DFT results

DFT-r2SCAN run on rhombohedral InAlO3 (R-3) finished: nearest neighbours (Al–O) = 1.89 Å, nearest neighbours (In–O) = 2.09 Å
DFT-r2SCAN run on monoclinic HfNb2Mo8 (C2/m) finished: field gradient Vzz (Nb) = -1.43 ×10²¹ V/m², field gradient's asymmetry (Nb) = 0.59, quadrupole coupling size (Nb) = 11.0 MHz, highest NQR line (Nb) = 1.79 MHz
DFT-r2SCAN run on ScRhPtGa (I-4m2) finished: elastic constant (C11) = 242 GPa, elastic constant (C12) = 159 GPa, elastic constant (C13) = 136 GPa, elastic constant (C33) = 252 GPa, elastic constant (C44) = 83.3 GPa, elastic constant (C66) = 127 GPa
r²SCAN+rVV10 run on monoclinic TlBr5 (Cm) finished: volume = 34.7 Å³ per atom
r²SCAN shifted to the HSE06 gap run on BaSnRuO6 (P-31c) finished: refractive index at 589 nm (across c) = 2.57, refractive index at 589 nm (along c) = 2.32
DFT-r2SCAN run on RuRh5Al6 (Immm) finished: shear modulus = 128 GPa, Young's modulus = 321 GPa, Poisson ratio = 0.25, density = 8.17 g/cm³, hydrostatic bulk modulus = 217 GPa, universal anisotropy index = 0.00
DFT-r2SCAN run on monoclinic LiTi(CO3)(PO4) (P2_1) finished: r2SCAN gap without the coupling = 3.39 eV
r²SCAN+rVV10 run on monoclinic C10H10O2S2 (C2/c) finished: energy of formation = -0.11 eV per atom
r²SCAN+rVV10 run on TaF5 (Pnma) finished: mean electron mass = 4.30 electron masses
DFT-r2SCAN run on Na3LaBi2S6 (C2/m) finished: electron density of states mass = 1.9 m_e, effective density of conduction states at 300 K = 6.5e+19 per cm³, distance to the next conduction band = 0.55 eV, hole mass = 0.93 m_e, hole density of states mass = 2.1 m_e, effective density of valence states at 300 K = 7.7e+19 per cm³
DFT-r2SCAN run on orthorhombic NdMoO4Cl (Pbam) finished: electron density of states mass = 3.6 m_e, effective density of conduction states at 300 K = 1.7e+20 per cm³, distance to the next conduction band = 0.00 eV, hole mass = 2.0 m_e, hole density of states mass = 5.9 m_e, effective density of valence states at 300 K = 3.6e+20 per cm³
DFT-HSE06 run on CaCO3 (Ama2) finished: computed least direct gap = 7.04 eV, computed band gap with spin-orbit coupling = 6.62 eV
DFT-r2SCAN run on melilite-type Y2Be2GeO7 finished: electrons per atom (filled shells, O 2p) = 5.0, band centre from the valence band top (filled shells, O 2p) = -2.07 eV
r²SCAN+U run on monoclinic Li2Ni2PdO6 (C2/m) finished: electron mass (along [101]) = 1.2 m_e, electron mass (along b) = 1.7 m_e, electron mass (at 2° from [10−1]) = 11 m_e
DFT-r2SCAN run on tetragonal RhIrPt2 (P4mm) finished: elastic constant (C11) = 487 GPa, elastic constant (C12) = 185 GPa, elastic constant (C13) = 226 GPa, elastic constant (C33) = 417 GPa, elastic constant (C44) = 125 GPa, elastic constant (C66) = 114 GPa
DFT-r2SCAN run on Ti8N5 (P-4m2) finished: reflectance (450 nm) = 51 %, reflectance (550 nm) = 55 %, reflectance (633 nm) = 57 %, reflectance (650 nm) = 58 %